First-principles data

PBEsol gives the band of the Mo-N stretch of N bonded to Mo and Si (mixed with the twist of NH2 bonded to two Si; Si-N stretch of N bonded to Mo and Si; one mode per cell) at the reacting site after the step N-MoF5* + N2H4 → N-MoF4(NHNH2)* + HF (earlier: MoF6 binds at N-H and loses F as HF; one surface proton had also moved) on β-Si₃N₄(0001) functionalized with NH₂ at 6.0/nm² and NH at 6.0/nm² (supercell cross-section 1.5 nm²) (remark: the product may have lower forms) an average length of the bonds undergoing the stretching vibration of 1.776 Å.
r2SCAN+rVV10 gives the band of the symmetric C-H stretch of CH2 bonded to C and Zn (one mode per cell) at the reacting site after the step O-H* + ZnEt2 → O-ZnEt* + C2H6 on InGaZnO₄ (amorphous, surface OH: 6.9 nm⁻²) (supercell cross-section 1.2 nm²) (remark: one small patch, and a learned potential made the glass; the product may have lower forms) an average length of the bonds undergoing the stretching vibration of 1.095 Å.
r2SCAN+rVV10 gives the band of the Si-O stretch of OH bonded to Si (mixed with the bend of OH bonded to Si; motion of the slab's own bonds; the lower in wavenumber of 2 such; one mode per cell) at the reacting site before the step O-MoOCl3* + H → O-MoOCl2* + HCl (earlier: MoOCl4 binds at O-H and loses Cl as HCl) on (101) surface of α-cristobalite SiO₂ with 4.9 Q³ silanols/nm² (supercell cross-section 1.6 nm²) an average length of the bonds undergoing the stretching vibration of 1.633 Å and a k_∥ (Cartesian, interatomic, along the bond) of 25.4 eV/Å².
rev-vdW-DF2 predicts that the band of the Ge-B stretch of BH2 bonded to two Ge (the lower in wavenumber of 2 such; one mode per cell) at the reacting site after the step BH3(g) → BH2* + H* (at the two atoms of one dimer (bare Ge and bare Ge)) on clean Si(001)-2×1 (2.4 nm² cell) (remark: the product may have lower forms) has an average length of the bonds undergoing the stretching vibration of 2.225 Å.
PBEsol gives the band of the antisymmetric C-H stretch of CH3 bonded to Si (4 modes per cell) at the reacting site after the step SiMe3* → SiMe2* + Me* (earlier: SiMe3(NMe2) dissociates at its bond to NMe2) on Ir(111) with no preadsorbed species (supercell cross-section 1.0 nm²) (remark: the product may have lower forms) an average length of the bonds undergoing the stretching vibration of 1.106 Å.
PBEsol predicts that the band of the symmetric Al-C stretch of CH2 bonded to Al and C (mixed with the Hf-O stretch of OH bonded to Al and Hf; one mode per cell) at the reacting site after the step O-H* + AlEt3 → O-AlEt2* + C2H6 on hydroxylated monoclinic HfO₂(1̄11) with terminal and bridging OH densities of 2.3 and 2.3 nm⁻² respectively (supercell cross-section 1.3 nm²) (remark: the product may have lower forms) has an average length of the bonds undergoing the stretching vibration of 2.004 Å.
rev-vdW-DF2 gives the band of the Mo-Cl stretch of Cl bonded to Mo (one mode per cell) at the reacting site after the step MoO2Cl2 → MoO2Cl* + Cl* on bare Cu(100) (1.0 nm² cell) (remark: the product may have lower forms) an average length of the bonds undergoing the stretching vibration of 2.263 Å.
rev-vdW-DF2 predicts that the band of the antisymmetric C-H stretch of CH3 bonded to N (the higher in wavenumber of 2 such; one mode per cell) at the reacting site after the step SiMe3(NMe2) → SiMe3* + NMe2* on Ru(0001) covered by a quarter monolayer of hcp-hollow O in a (2×2) structure (supercell cross-section 1.0 nm²) (remark: the product may have lower forms) has an average length of the bonds undergoing the stretching vibration of 1.100 Å.
PBEsol gives the band of the antisymmetric Al-O stretch of O bonded to three Al and Hf (mixed with the symmetric Hf-O stretch of O bonded to three Al and Hf; Al-O stretch of O bonded to three Al and Hf; one mode per cell) at the reacting site after the step HfCl4 → HfCl3* + Cl* on clean (0001) face of α-phase Al₂O₃ (supercell cross-section 1.4 nm²) (remark: other bonds also changed, which the equation doesn't show; the product may have lower forms) an average length of the bonds undergoing the stretching vibration of 1.810 Å.